Computed values

compound  symmetry  case  method  remark  result
Ba3WO5Cl2  P21/m  neutral W vacancy, 44-atom cell  DFT-HSE06  -  theoretical widest gap near the Fermi level 2.466 eV; theoretical gap between filled and empty levels 1.413 eV; net spin moment of the cell 2 μB; largest spin moment on one atom 0.513 μB
InSbSe3  -  neutral Sb-on-In antisite in a sheet, 35-atom cell  HISS  -  theoretical widest gap near the Fermi level 1.572 eV; theoretical gap between filled and empty levels 1.572 eV
PbS4Zn3  P-43m  Sb_Pb, 1 out of 4  DFT-HSE06  -  theoretical widest gap near the Fermi level 1.530 eV; theoretical gap between filled and empty levels 0.000 eV
Ba2Cu2S5U  C2/m  Cu_S^{0} (site 1 of 3), 30-atom supercell  HISS  doubtful: the moment doesn't fit the electron count, so bands are partly filled on this k-mesh  theoretical widest gap near the Fermi level 1.256 eV; theoretical gap between filled and empty levels 0.000 eV; net spin moment of the cell 6.5 μB; largest spin moment on one atom 1.967 μB